Compound, Symmetry, Case, Functional, Remark, Result
alpha-alumina, "R-3c, rhombohedral", "Ge_Al-N_O, charge -1, spin 1/2, about C1 symmetry, nucleus: O with 3 Al at 1.82 to 1.95 Å and 1 Ge at 2.21 Å, 2.21 Å from the atom with the most spin", DFT-HSE06, this charge is never the stable one, isotropic ¹⁷O hyperfine coupling a -55.1 MHz; axial ¹⁷O hyperfine coupling b (A∥ = a + 2b) -8.84 MHz; quadrupole coupling eQVzz/h of ¹⁷O 2.37 MHz; field-gradient asymmetry η 0.63; net spin on the atom (in its Voronoi cell) 0.057 electrons; net s spin on the atom (in its PAW sphere) 0.006 electrons
monoclinic hafnium oxide, "P2₁/c, monoclinic", "Si_Hf-Ta_Hf, charge 0, spin 1/2, about C1 symmetry, nucleus: O with 1 Si at 1.67 Å and 2 Hf at 2.13 to 2.18 Å, 1.67 Å from the atom with the most spin", PBEsol on HSE06 geometries, -, isotropic ¹⁷O hyperfine coupling a -65.2 MHz; axial ¹⁷O hyperfine coupling b (A∥ = a + 2b) -8.33 MHz; quadrupole coupling eQVzz/h of ¹⁷O -3.11 MHz; net spin on the atom (in its Voronoi cell) 0.055 electrons